Relaxed structures from a DFT study of Si on Ga's site near the interface of Si3N4 on the polar faces of Al0.25Ga0.75N

They can include metastable forms and reference structures, such as a clean host or a free molecule. Learned potentials proposed many of the starting structures, and made any amorphous part.

A periodic cell (Al40Ga109H42N292Si101, charge +1), relaxed in HSE06:
584
Lattice="11.0371 11.4701 0 -11.9201 11.4701 0 -0.3003 -0.2072 23.7841" pbc="T T T"
H -4.194 10.324 0.021
H 7.285 10.322 0.02
N 0.039 6.626 0.537
N -1.724 12.674 0.474
N 9.764 12.671 0.489
N -0.402 18.109 0.532
N -2.303 4.41 0.679
N -2.745 15.882 0.676
N 0.749 3.507 0.85
N 2.122 8.901 0.843
N -0.919 9.682 0.827
N -7.181 11.083 0.777
N 4.306 11.079 0.77
N -4.928 13.454 0.803
N 6.557 13.454 0.812
N -8.091 14.175 0.841
N 3.391 14.19 0.83
N 0.309 14.997 0.834
N -5.83 16.497 0.766
N 5.647 16.501 0.762
N -3.175 7.374 0.917
N -6.236 8.046 0.911
N 5.242 8.043 0.911
N -10.282 11.886 0.912
N -3.611 18.847 0.922
N 1.671 20.386 0.877
N -1.347 21.161 0.853
N 3.099 5.805 0.963
N -4.013 10.425 1.007
N 7.469 10.422 1.006
N 1.194 11.889 0.958
N 2.654 17.286 0.976
Ga -3.173 13.97 1.238
Ga 8.309 13.971 1.239
Al 0.418 1.663 1.343
Ga -1.339 7.858 1.331
Al -2.23 10.973 1.315
Al 9.243 10.972 1.314
Ga -1.777 19.329 1.329
Ga 2.579 4.097 1.45
Ga -0.527 4.872 1.391
Ga -3.646 5.575 1.438
Al 4.764 6.271 1.449
Ga 1.786 7.053 1.37
Al -10.638 10.216 1.426
Al 0.837 10.192 1.421
Ga -5.383 11.749 1.416
Ga 6.093 11.747 1.421
Ga -8.571 12.359 1.412
Ga 2.921 12.367 1.432
Al -0.037 13.152 1.353
Ga -6.231 14.664 1.39
Ga 5.246 14.665 1.393
Ga -0.968 16.345 1.39
Ga -4.084 17.045 1.438
Ga 1.339 18.526 1.373
Ga -4.489 8.633 1.54
Ga 6.985 8.632 1.539
Ga -7.572 9.329 1.492
Ga 3.899 9.333 1.493
Ga 2.136 15.567 1.454
Al 4.323 17.741 1.451
N -2.263 10.939 3.234
N 9.228 10.94 3.233
N 0.483 1.636 3.33
N -2.645 2.505 3.251
N -0.5 4.817 3.308
N -1.374 7.832 3.291
N 0.856 10.077 3.328
N -0.087 13.232 3.27
N -3.134 13.988 3.25
N -0.956 16.328 3.304
N -1.799 19.34 3.294
N 2.575 4.054 3.398
N -3.647 5.544 3.363
N -6.651 6.334 3.372
N 4.826 6.329 3.37
N 1.732 7.112 3.367
N -4.532 8.616 3.448
N 6.95 8.615 3.448
N -7.581 9.327 3.418
N 3.897 9.323 3.418
N -10.579 10.246 3.39
N -5.431 11.684 3.367
N 6.087 11.677 3.369
N -8.58 12.384 3.423
N 3.052 12.431 3.379
N -6.283 14.776 3.354
N 5.229 14.792 3.354
N 2.133 15.536 3.402
N -4.095 17.02 3.363
N 1.281 18.624 3.372
Al 3.042 5.836 3.914
Ga -0.936 9.646 3.929
Si -10.222 11.921 3.936
Ga 1.243 11.92 3.912
Ga -1.824 12.714 3.939
Ga -4.925 13.486 3.926
Ga 6.567 13.482 3.921
Ga -2.717 15.758 3.948
Al 2.597 17.313 3.912
Ga -1.386 21.141 3.941
Ga 0.824 3.516 3.973
Ga -2.272 4.286 3.952
Ga -0.03 6.6 3.99
Ga -3.147 7.341 3.976
Al -6.258 8.077 4.014
Al 5.215 8.08 4.011
Al 2.136 8.856 3.995
Ga -4.038 10.439 3.966
Ga 7.444 10.434 3.969
Ga -7.152 11.133 4.039
Ga 4.342 11.148 4.033
Ga 9.668 12.692 3.95
Ga -8.037 14.232 3.992
Ga 3.464 14.231 3.985
Ga 0.362 14.995 3.962
Al -5.836 16.524 3.97
Al 5.649 16.527 3.972
Ga -0.475 18.083 3.995
Ga -3.587 18.818 3.975
Al 1.712 20.349 4.007
N -10.229 11.934 5.732
N 2.999 5.841 5.841
N 2.556 17.32 5.84
N -1.378 1.224 5.89
N 0.777 3.541 5.914
N -2.225 4.299 5.898
N -5.371 5.044 5.856
N -0.031 6.555 5.938
N -3.144 7.36 5.91
N -6.287 8.132 5.89
N 5.192 8.129 5.889
N -9.315 8.861 5.895
N 2.163 8.852 5.895
N -0.946 9.65 5.878
N -4.062 10.457 5.915
N 7.423 10.455 5.918
N 1.252 11.932 5.886
N -1.825 12.698 5.89
N -4.935 13.429 5.895
N 6.551 13.428 5.893
N -8.03 14.218 5.922
N 3.454 14.223 5.925
N 0.333 15.016 5.915
N -2.669 15.771 5.896
N -5.815 16.511 5.853
N -0.473 18.032 5.94
N -3.583 18.832 5.908
N -1.384 21.125 5.879
N -7.118 11.132 5.978
N 4.369 11.131 5.981
Ga 0.378 1.744 6.537
Ga -2.72 2.501 6.512
Ga 2.571 4.06 6.525
Al -0.498 4.804 6.523
Ga -3.606 5.559 6.497
Ga -6.705 6.319 6.513
Ga 4.774 6.321 6.513
Al 1.722 7.095 6.489
Ga -1.366 7.873 6.532
Ga -4.501 8.645 6.504
Ga 6.973 8.643 6.505
Al -7.579 9.361 6.528
Al 3.893 9.366 6.521
Ga -10.651 10.139 6.529
Ga 0.83 10.148 6.545
Ga -2.269 10.917 6.54
Ga 9.203 10.915 6.549
Al -5.371 11.686 6.53
Al 6.104 11.684 6.529
Ga -8.46 12.438 6.545
Ga -3.157 13.969 6.511
Ga -6.248 14.73 6.531
Ga 5.227 14.729 6.529
Ga 2.128 15.524 6.517
Al -0.938 16.27 6.522
Ga -4.047 17.027 6.495
Al 1.28 18.562 6.49
Ga -1.809 19.34 6.535
Ga 3.01 12.436 6.56
Ga -0.057 13.208 6.554
N -2.718 2.5 8.449
N -0.486 4.786 8.414
N -3.651 5.552 8.43
N 1.726 7.093 8.377
N -4.534 8.626 8.445
N 6.945 8.626 8.445
N -7.556 9.329 8.41
N 3.922 9.328 8.41
N -5.388 11.687 8.43
N 6.096 11.686 8.431
N -3.165 13.972 8.45
N -0.93 16.261 8.415
N -4.095 17.023 8.428
N 1.284 18.569 8.376
N 0.425 1.691 8.494
N 2.611 4.007 8.476
N -6.652 6.315 8.47
N 4.825 6.314 8.47
N -1.373 7.908 8.471
N -10.631 10.202 8.489
N 0.844 10.19 8.516
N -2.27 10.913 8.49
N 9.21 10.913 8.491
N -8.51 12.467 8.495
N 2.981 12.471 8.521
N -0.026 13.171 8.523
N -6.293 14.752 8.484
N 5.191 14.753 8.486
N 2.17 15.48 8.476
N -1.814 19.383 8.471
Ga -2.28 4.31 9.028
Al -5.372 5.032 9.05
Ga -0.038 6.602 9.025
Ga -3.165 7.358 9.016
Al -6.254 8.087 9.029
Al 5.221 8.089 9.028
Ga -2.722 15.78 9.027
Al -5.815 16.502 9.05
Ga -0.48 18.071 9.025
Ga -3.608 18.829 9.016
Ga -1.39 1.234 9.102
Ga 0.844 3.513 9.124
Ga 3.021 5.817 9.091
Ga -9.325 8.858 9.103
Ga 2.153 8.857 9.108
Ga -4.053 10.408 9.085
Ga 7.423 10.408 9.086
Ga -7.169 11.133 9.06
Ga 4.309 11.133 9.062
Ga -1.833 12.705 9.106
Ga -4.94 13.469 9.091
Ga 6.539 13.468 9.091
Al -8.025 14.227 9.096
Al 3.456 14.228 9.1
Ga 0.402 14.985 9.128
Ga 2.58 17.285 9.089
Ga -0.92 9.692 9.189
Al -10.205 11.922 9.164
Al 1.275 11.923 9.164
Ga -1.361 21.164 9.186
N -2.283 4.311 10.949
N -5.351 4.999 10.942
N -0.018 6.638 10.946
N -3.137 7.379 10.922
N -6.269 8.084 10.914
N 5.21 8.082 10.914
N -2.726 15.782 10.949
N -5.794 16.467 10.942
N -0.461 18.11 10.945
N -3.579 18.849 10.922
N -1.407 1.294 11.042
N 2.963 5.838 11.035
N -4.051 10.41 11.046
N 7.43 10.409 11.046
N -7.216 11.048 10.997
N 4.266 11.045 11.001
N -1.854 12.764 11.048
N -8.02 14.229 10.992
N 3.461 14.235 10.998
N 2.522 17.313 11.034
N 0.819 3.49 11.117
N -9.304 8.808 11.067
N 2.176 8.804 11.074
N -10.237 11.919 11.076
N 1.244 11.92 11.085
N -4.884 13.449 11.058
N 6.597 13.449 11.059
N 0.378 14.966 11.123
N -0.924 9.752 11.207
N -1.362 21.223 11.2
Ga -0.511 4.862 11.525
Ga -0.953 16.333 11.525
Al 0.353 1.705 11.644
Al -2.692 2.578 11.574
Ga -3.619 5.618 11.581
Ga -6.697 6.27 11.558
Ga 4.782 6.269 11.558
Ga -1.382 7.897 11.603
Ga -4.497 8.593 11.565
Ga 6.981 8.592 11.565
Al -7.554 9.264 11.598
Al 3.925 9.262 11.6
Ga -5.457 11.638 11.593
Ga 6.022 11.636 11.593
Al -0.089 13.177 11.643
Al -3.134 14.048 11.575
Ga -6.254 14.696 11.627
Ga 5.227 14.697 11.628
Ga -4.061 17.087 11.581
Ga -1.824 19.367 11.601
Al 1.667 7.07 11.676
Ga -8.45 12.434 11.703
Ga 3.032 12.435 11.701
Al 1.225 18.542 11.673
Ga 2.604 4.054 11.78
Ga -2.349 11.026 11.754
Ga 9.13 11.026 11.752
Ga 2.162 15.527 11.781
Ga -10.538 10.115 11.866
Ga 0.941 10.116 11.865
H 0.243 1.498 13.221
H -0.205 12.978 13.221
H -8.242 12.582 13.282
H 3.262 12.589 13.283
N -2.532 2.943 13.38
N 6.974 8.273 13.45
N -5.826 11.498 13.425
N 5.655 11.495 13.425
N -2.979 14.414 13.381
N -0.681 5.195 13.45
N -3.402 5.764 13.494
N -6.47 6.102 13.454
N 5.008 6.1 13.455
N 1.387 7.154 13.547
N -1.493 7.809 13.494
N -4.504 8.274 13.45
N -7.427 8.687 13.55
N -1.125 16.668 13.451
N -3.844 17.236 13.494
N 0.944 18.628 13.544
N -1.935 19.282 13.492
N 4.052 8.685 13.553
N 2.948 4.274 13.657
N -6.351 14.606 13.731
N 5.13 14.608 13.731
N 2.507 15.749 13.657
N -9.91 9.834 13.81
N 1.569 9.831 13.813
N -2.9 11.473 13.804
N 8.58 11.474 13.804
H -0.018 4.531 13.876
Si -2.325 4.563 13.927
H -7.221 9.619 13.942
H 4.259 9.617 13.944
H -5.38 14.862 13.941
H 6.1 14.863 13.945
Si -2.769 16.034 13.928
H -0.46 16.004 13.875
Si -3.088 7.406 14.007
Si -5.995 7.612 14.041
Si 5.483 7.611 14.042
Si -3.531 18.878 14.006
Si -0.219 6.837 14.114
Si -0.662 18.31 14.113
Si -7.373 16.12 14.216
Si 4.107 16.121 14.216
H 0.452 2.648 14.308
Si 2.378 8.346 14.314
H 0.01 14.12 14.307
Si 1.936 19.817 14.312
H -2.161 10.981 14.356
H 9.318 10.982 14.357
Si -4.523 11.193 14.488
Si 6.956 11.194 14.488
Si -6.302 12.826 14.462
Si 5.171 12.824 14.456
Si -3.075 13.196 14.566
Si 8.402 13.196 14.566
N 0.555 3.39 15.009
N 0.113 14.862 15.008
Si 2.174 3.906 15.125
Si -10.58 10.607 15.109
Si 0.897 10.605 15.11
N 6.824 12.86 15.15
Si 1.732 15.377 15.124
N -4.653 12.859 15.153
N -10.391 12.278 15.382
N 1.086 12.276 15.38
N -0.806 10.654 15.531
N -1.246 22.126 15.529
N -2.273 4.315 15.594
N -2.716 15.787 15.595
N -3.02 7.853 15.714
N -8.55 14.217 15.709
N 2.927 14.217 15.707
N -3.462 19.325 15.713
N -1.376 1.839 15.765
N -5.795 7.658 15.752
N 5.683 7.657 15.753
N -4.892 10.182 15.788
N 6.586 10.182 15.787
N 4.22 11.949 15.769
N -7.257 11.95 15.771
N -1.818 13.31 15.765
N -0.391 6.787 15.866
N -7.223 16.309 15.948
N 4.256 16.309 15.947
N -0.833 18.26 15.865
Si -0.861 3.46 16.026
N 2.804 8.048 16.006
N -8.674 8.051 16.003
Si -1.302 14.931 16.024
Si -0.094 0.811 16.135
Si -0.537 12.28 16.136
Si -8.894 12.656 16.146
Si 2.583 12.656 16.143
H -2.442 5.104 16.201
H -2.882 16.576 16.203
N 1.942 5.255 16.254
Si -4.448 8.591 16.29
Si 7.03 8.592 16.289
N 1.501 16.727 16.253
Si -1.677 7.582 16.748
Si -7.11 7.935 16.745
Si 4.368 7.934 16.746
N -10.198 10.023 16.746
N 1.28 10.023 16.748
Si -2.12 19.053 16.746
Si -6.211 10.87 16.777
Si 5.267 10.871 16.776
Si -7.389 14.82 16.845
Si 4.089 14.819 16.843
H -5.507 13.532 16.931
H 5.97 13.531 16.929
Si 0.487 5.752 17.006
Si 0.045 17.223 17.004
Si 3.435 5.399 17.056
Si -0.37 10.2 17.149
Si 2.994 16.869 17.055
Si -0.81 21.671 17.148
Si -8.972 9.165 17.444
Si 2.505 9.165 17.445
N -7.24 9.581 17.376
N 4.238 9.581 17.376
N -0.414 4.216 17.469
N -0.856 15.688 17.468
N -6.233 13.836 17.585
N 5.244 13.835 17.582
H -4.671 6.053 17.699
H -5.115 17.528 17.701
N -1.183 8.916 17.789
N -9.328 12.832 17.792
N 2.149 12.832 17.788
N -1.626 20.387 17.787
N -0.145 0.316 17.859
N -2.079 6.433 17.945
N -0.589 11.786 17.86
N -2.522 17.904 17.943
N 4.048 6.708 17.953
N -4.403 8.773 18.006
N 7.077 8.773 18.006
N -5.079 11.595 18.034
N 6.398 11.595 18.033
N 3.606 18.179 17.951
N 3.494 4.012 18.064
N 3.052 15.482 18.062
H -9.893 12.099 18.19
H 1.586 12.097 18.188
N 0.601 6.748 18.441
N 0.158 18.221 18.438
H -3.171 13.616 18.512
H 8.302 13.618 18.531
Si -3.549 5.997 18.652
Si -4.114 10.364 18.732
Si 7.364 10.365 18.73
Si -3.992 17.468 18.652
Si -9.248 14.207 18.799
Si 2.231 14.206 18.796
Si -1.417 3.895 18.907
Si -1.86 15.365 18.906
N -1.828 2.213 18.982
Si -6.015 12.755 19.011
Si 5.459 12.755 19.01
N -2.272 13.683 18.979
N -3.123 4.434 19.204
Si -0.912 6.517 19.228
N 2.107 8.848 19.186
N -9.371 8.85 19.183
N -3.567 15.905 19.201
Si -1.355 17.987 19.226
Si -1.115 0.687 19.272
Si -1.558 12.158 19.274
N -2.505 10.675 19.355
N 8.974 10.677 19.354
Si -1.372 9.3 19.487
Si -1.815 20.771 19.485
Si -4.981 8.129 19.568
Si 6.498 8.129 19.568
Si 4.268 6.284 19.673
Si 3.827 17.754 19.67
N 1.298 3.035 19.829
Si 1.6 7.268 19.786
N -6.941 11.412 19.816
N 4.538 11.41 19.814
N 0.859 14.505 19.827
Si 1.159 18.74 19.783
N -0.548 4.983 19.937
N -0.99 16.453 19.933
N -8.114 13.773 19.991
N 3.372 13.769 19.981
N -6.501 16.382 20.037
N 4.98 16.382 20.031
N 2.559 5.864 20.131
N -3.984 6.866 20.102
N -6.588 7.931 20.121
N 4.892 7.931 20.122
N 2.118 17.336 20.126
N -4.425 18.336 20.103
N -1.584 7.778 20.172
N -4.843 9.757 20.173
N 6.64 9.757 20.172
N -5.528 13.959 20.229
N 5.954 13.959 20.227
N -2.026 19.249 20.17
Si -4.376 4.059 20.294
Si -4.818 15.529 20.294
N -0.028 9.892 20.44
Si -9.763 10.066 20.422
Si 1.717 10.066 20.424
N -9.783 11.793 20.363
N 1.696 11.792 20.361
N -0.47 21.364 20.436
Si 1.124 4.662 20.472
Si 0.684 16.133 20.466
Si -7.028 14.842 20.617
Si 4.451 14.842 20.612
Si -6.697 9.743 20.652
Si 4.783 9.745 20.652
Si -8.151 12.208 20.655
Si 3.329 12.207 20.654
Si 1.128 1.604 20.906
Si 0.686 13.073 20.905
N -0.489 0.938 21
H -0.385 10.703 20.957
N -0.933 12.409 20.998
H -0.828 22.176 20.952
Si -2.79 7.378 21.319
Si -3.23 18.848 21.319
H -0.297 19.695 21.346
N 0.693 7.363 21.403
H 0.146 8.222 21.352
N 0.252 18.838 21.4
N -8.341 9.891 21.521
N 3.141 9.892 21.52
Si -4.217 10.092 21.768
Si 7.263 10.09 21.769
N -4.134 4.325 22.036
N -3.547 11.746 22.021
N 7.938 11.745 22.031
N -4.575 15.796 22.035
N 0.769 4.826 22.191
N -1.937 6.031 22.216
N -3.283 8.742 22.181
N 8.201 8.743 22.184
N 0.331 16.302 22.183
N -2.377 17.502 22.214
N -5.95 10.15 22.261
N 5.533 10.152 22.257
H -4.355 12.3 22.322
H 7.131 12.297 22.338
N -7.857 12.411 22.337
N 3.625 12.414 22.333
N -7.413 15.114 22.278
N 4.064 15.117 22.268
Si -1.663 1.255 22.369
N 1.665 2.298 22.4
N -1.372 3.032 22.392
H -6.02 6.144 22.394
H 5.465 6.144 22.4
Si -2.109 12.726 22.372
N 1.224 13.769 22.396
N -1.814 14.506 22.383
Si -0.172 6.238 22.491
Si -0.612 17.711 22.486
Si -2.524 4.408 22.688
Si -2.963 15.877 22.685
Si -7.431 10.829 22.802
Si 4.051 10.831 22.802
Si -6.157 16.223 22.791
Si 5.318 16.224 22.788
Si 0.364 3.346 22.9
Si -8.501 13.883 22.894
Si 2.978 13.885 22.892
Si -0.075 14.822 22.893
H 1.89 8.684 23.607
H -1.268 9.457 23.589
H 1.42 20.184 23.639
H -1.666 20.943 23.613
H -3.527 7.333 23.692
H -6.505 7.89 23.676
H 4.971 7.889 23.676
H -3.96 18.805 23.696
